Computed values

When Pt(111) on a CaCrO4(100) substrate is calculated with r²SCAN+rVV10, the minimum atom–atom distance between film and substrate is 2.07 Å and the interface dipole Δ is 0.334 eV.

We ran r²SCAN+rVV10 with HSE06 band edges on zinc-blende BN(110)/SiC(110) [F-43m] and found that its band offset VBM(BN) − VBM(SiC) is -1.09 eV and its band offset CBM(BN) − CBM(SiC) is 2.48 eV.

We ran r²SCAN+rVV10 with HSE06 band edges on tetragonal GeO2(100) covered by BaPd(010) (remark: this method failed a lab check: a barrier's change between two metals on one substrate) and found that its electron injection barrier is -0.440 eV and its hole injection barrier is 4.19 eV.

We ran r²SCAN+rVV10 with HSE06 band edges on I4/mmm Ca4As2O(001) on F-43m GaP(110) and found that its band offset VBM(Ca4As2O) − VBM(GaP) is 0.186 eV and its band offset CBM(Ca4As2O) − CBM(GaP) is -0.167 eV.

We ran r²SCAN+rVV10 with HSE06 band edges on a bilayer with MoSTe on top of MoS2 (remark: this method failed a lab check: barrier for holes) and found that its band offset VBM(MoS2) − VBM(MoSTe) is -1.39 eV.

When Na2O(110)/AlInN2(100) [wurtzite (11-20)] is calculated with r²SCAN+rVV10 with HSE06 band edges, the band offset VBM(Na2O) − VBM(AlInN2) is -0.679 eV and the band offset CBM(Na2O) − CBM(AlInN2) is 0.398 eV.

When NiGe(101) on a Ca4P2O(101) substrate is calculated with r²SCAN+rVV10 (remark: this method failed a lab check: work of separation), the work of separation is 1.61 J/m².

We ran r²SCAN+rVV10 on tetragonal MoO2(100) on a MnPt(101) substrate and found that its work of separation is 1.49 J/m², its minimum atom–atom distance between film and substrate is 1.95 Å and its junction contact potential is 1.24 eV.

We ran r²SCAN+rVV10 on Na(110) on a NdZn(110) substrate, lattice match 2 and found that its work of separation is 0.871 J/m², its minimum atom–atom distance between film and substrate is 3.08 Å and its junction contact potential is -0.478 eV.

We ran r²SCAN+rVV10 with HSE06 band edges on rhombohedral InSe(0001)/BeSe(110) and found that its band offset VBM(InSe) − VBM(BeSe) is 0.673 eV and its band offset CBM(InSe) − CBM(BeSe) is -1.54 eV.

When MgF2(100)/LaSF(001), lattice match 2 is calculated with r²SCAN+rVV10 with HSE06 band edges, the band offset VBM(MgF2) − VBM(LaSF) is -4.72 eV and the band offset CBM(MgF2) − CBM(LaSF) is 2.55 eV.

When LaN(100)/SrTiO3(100), lattice match 3 is calculated with r²SCAN+rVV10 with HSE06 band edges, the band offset VBM(LaN) − VBM(SrTiO3) is 1.35 eV and the band offset CBM(LaN) − CBM(SrTiO3) is -1.34 eV.